Calculated properties

Q: What does r2SCAN+rVV10 give for fluorinated bixbyite In2O3(111), with 3.4 bridging F per nm², after replacing 3.4 O per nm² by 2 F each (cell area 1.78 nm²) (remark: a rebuilt layer, which a real surface needn't reach; from a provisional projection)?
A: The mean back-bond ICOHP before the modification step for surface indium that takes up 2 added F (only bonds to fluorine and oxygen that remain intact) is -3.42 eV and the average ICOHP of intact back bonds to F and O after modification, for surface In bonded to 2 added F is -3.49 eV.

Task: estimate the r2SCAN+rVV10 result for HF-exposed fluorinated α-Al2O3(0001) (starting surface 15.3 bridging F/nm², HF uptake 4.4 per nm²) (cell area 1.37 nm²) (remark: a rebuilt layer, which a real surface needn't reach; from a provisional projection).
Answer: mean back-bond ICOHP before the modification step for surface aluminum that takes up 1 added F (only bonds to fluorine and oxygen that remain intact) -4.71 eV and average ICOHP of intact back bonds to F and O after modification, for surface Al bonded to 1 added F -5.04 eV

Q: What does r2SCAN+rVV10 give for fluorinated monoclinic HfO2(001) at 7.6 bridging F per square nanometre, following adsorption of 5.7 HF per square nanometre (cell area 1.05 nm²) (remark: a rebuilt layer, which a real surface needn't reach; from a provisional projection; the starting surface has a lower form)?
A: The mean back-bond ICOHP before the modification step for surface hafnium that takes up 1 added F (only bonds to fluorine and oxygen that remain intact) is -4.71 eV and the average ICOHP of intact back bonds to F and O after modification, for surface Hf bonded to 1 added F is -4.20 eV.

Task: estimate the r2SCAN+rVV10 result for fluorinated monoclinic ZrO2(001), with 7.5 bridging F per nm², after adsorbing 0.9 HF per nm² (1.07 nm² cell) (remark: from a provisional projection).
Answer: mean back-bond ICOHP before the modification step for surface zirconium that takes up 1 added F (only bonds to fluorine and oxygen that remain intact) -4.61 eV and average ICOHP of intact back bonds to F and O after modification, for surface Zr bonded to 1 added F -3.76 eV